- silicon, vacancy adjacent to S on a lattice site, charge -1, spin 1/2, about Cs symmetry, nucleus: Si with 4 Si at 2.36 Å, 4.09 Å from the atom with the most spin, mean of 2 alike: HSE06 (remark: sensitive to the k-mesh; the isotropic part lacks core polarization) isotropic part of the ²⁹Si hyperfine tensor -16.4 MHz, A_dip(²⁹Si) (A∥ = A_iso + 2A_dip) -1.94 MHz